First-principles data

| crystal | space group | theory | volume [Å³ per atom] |
|---|---|---|---|
| Sc8SeTe3 | Amm2, #38 | GGA-PBEsol | 21 |